Simulation summary

| Crystal | System | Theory | Remark | Result |
|---|---|---|---|---|
| SiO2(101) (α-cristobalite, 4.9 single silanols/nm²) | reaction O-Ta(NMe2)4* + H2O2 → O-Ta(NMe2)3(OOH)* + HNMe2 (co-reactant's ligand exchange; following O-H* + Ta(NMe2)5 → O-Ta(NMe2)4* + HNMe2; the grafted Ta is bonded to one O of the surface), 1.63 nm² cell | HSE06-D3(BJ)//r2SCAN+rVV10 with a ωB97M-V cluster correction | not checked against measurements | adsorption energy before reaction (negative if bound) -0.72 eV; reaction energy (from the separated reactants to the separated products) -0.46 eV; reaction energy (from the separated reactants to the adsorbed products, before desorption) -1.73 eV; desorption energy of the gaseous product 1.27 eV |
| F-covered Ge(001)-2×1 | reaction H2(g) + F* → H* + HF(g) (exchange with a surface group; the two bonds swap partners) at a surface Ge atom, 2.56 nm² cell | HSE06-D3(BJ)//r2SCAN+rVV10 | not checked against measurements | adsorption energy before reaction (negative if bound) -0.10 eV; reaction energy (from the separated reactants to the separated products) -0.04 eV; reaction energy (from the separated reactants to the adsorbed products, before desorption) -0.50 eV; desorption energy of the gaseous product 0.46 eV |
| H-terminated Si(100)-(2×1) (one H per dimer atom) | etch step (*Si)2(*SiH)SiH + HCl(g) → (*Si)2SiHCl + *SiH2 (HCl breaking the Si-Si dimer bond; biaxially strained by +2%), 1.23 nm² cell | HSE06-D3(BJ)//r2SCAN+rVV10 with a CCSD(T) cluster correction | not checked against measurements | adsorption energy before reaction (negative if bound) -0.20 eV |